{"formula": "Cu₃Ag", "sg": "#129", "case": "(001) face", "xc": "r2SCAN", "adsorption energy of H₂O calculated with the r²SCAN functional [eV]": -0.24, "adsorption energy of NH₃ calculated with the r²SCAN functional [eV]": -0.34, "r2SCAN adsorption energy difference (H₂O minus NH₃) [eV]": 0.10}
{"formula": "Cu₆IrO₈", "sg": "#2", "case": "(100) face, slab: large", "xc": "r2SCAN", "adsorption energy of H₂O calculated with the r²SCAN functional [eV]": -0.92, "adsorption energy of NH₃ calculated with the r²SCAN functional [eV]": -1.16, "r2SCAN adsorption energy difference (H₂O minus NH₃) [eV]": 0.23}
{"formula": "Ti₂VMo₂Rh₃C₄", "sg": "#194", "case": "(0001) face, slab: large", "xc": "r2SCAN", "adsorption energy of H₂O calculated with the r²SCAN functional [eV]": -0.45}
{"formula": "WCoSi", "sg": "Pnma", "case": "(210) surface, slab: large", "xc": "r2SCAN", "adsorption energy of H₂O calculated with the r²SCAN functional [eV]": -0.89, "adsorption energy of NH₃ calculated with the r²SCAN functional [eV]": -1.34, "r2SCAN adsorption energy difference (H₂O minus NH₃) [eV]": 0.45}